{"compound": "WZ aluminium arsenide", "system": "neutral Al_As defect, 72-atom cell, Al-rich", "method": "AM05", "remark": "doubtful: it includes the strain energy of another functional's geometry", "formation energy [eV]": 2.96}
{"compound": "L21 LaCu2In", "system": "neutral In_La defect, 32-atom cell, from the pure elements", "method": "PET-OMat-S (machine-learned potential)", "formation energy [eV]": 1.11}
{"compound": "Zn-Ag compound ZnAg3", "space_group": "#65", "system": "neutral Zn_Ag defect (next to 10 Ag and 2 Zn), 32-atom cell, Zn-rich", "method": "DFT-PBE", "formation energy [eV]": -0.10}
{"compound": "In5GaAs5Sb", "space_group": "#156", "system": "neutral Ga_In defect (site 5 of 5), 48-atom cell, from the pure elements", "method": "PBE+D3(BJ)", "remark": "doubtful: it includes the strain energy of another functional's geometry", "formation energy [eV]": -0.16}
{"compound": "CaPbTi2O6", "space_group": "P4mm", "system": "neutral Pb-on-Ca antisite, 40-atom cell, from the pure elements", "method": "DFT-PBEsol", "formation energy [eV]": 4.04}
{"compound": "β-disodium disulfide", "system": "neutral S_i defect, under +1% of biaxial strain in the (0001) plane, 32-atom cell, Na-rich", "method": "optB88-vdW", "remark": "doubtful: it includes the strain energy of another functional's geometry", "formation energy [eV]": 2.81}
{"compound": "ScAlN2 (scandium aluminum nitride)", "space_group": "#156", "system": "neutral Va_Sc defect, 36-atom cell, from the pure elements", "method": "DFT (LDA)", "formation energy [eV]": 10.72}
{"compound": "NiAl5", "space_group": "Cmmm", "system": "neutral Al vacancy (site 1 of 3), 36-atom cell, Al-rich", "method": "DFT-PBE", "remark": "doubtful", "formation energy [eV]": 0.47}
{"compound": "In4GaSc3N8 (indium gallium scandium nitride)", "space_group": "#156", "system": "neutral In_Sc defect (site 2 of 3), 48-atom cell, from the pure elements", "method": "DFT (r2SCAN)", "formation energy [eV]": 3.76}
{"compound": "HfZr3O8 (hafnium zirconium oxide)", "space_group": "#25", "system": "neutral Va_O defect (site 1 of 6), 24-atom cell, from the pure elements", "method": "MACE-MPA-0 (machine-learned potential)", "formation energy [eV]": 5.73}
{"compound": "Y2Sc2InN5 (yttrium scandium indium nitride)", "space_group": "#12", "system": "neutral Va_N defect (next to 2 In, 1 Sc and 3 Y), 30-atom cell, from the pure elements", "method": "DFT-PBE", "formation energy [eV]": 2.17}
{"compound": "Sc2AlInN4 (scandium aluminum indium nitride)", "space_group": "#25", "system": "neutral In_Al defect, under -1.6% of biaxial strain in the (001) plane (on the ordered crystal's own axes), 32-atom cell, from the pure elements", "method": "PET-OMat-S (machine-learned potential)", "formation energy [eV]": 2.90}
{"compound": "Al2GaP2As", "space_group": "P3m1", "system": "neutral Ga vacancy, 24-atom cell, from the pure elements", "method": "PBE+D3(BJ)", "remark": "doubtful: it includes the strain energy of another functional's geometry", "formation energy [eV]": 3.60}
{"compound": "Mg3ZnO4 (magnesium zinc oxide)", "space_group": "#166", "system": "neutral Va_Mg defect (site 1 of 2), 32-atom cell, from the pure elements", "method": "DFT (LDA)", "formation energy [eV]": 8.80}
{"compound": "Ge5Si3C4", "space_group": "#6", "system": "neutral Si_C defect (site 3 of 4), 24-atom cell, from the pure elements", "method": "PET-OMat-S (machine-learned potential)", "formation energy [eV]": 0.76}
{"compound": "Cd3ZnS3Se", "space_group": "#156", "system": "neutral Va_S defect (site 3 of 3), 32-atom cell, from the pure elements", "method": "DFT-PBEsol", "formation energy [eV]": 3.00}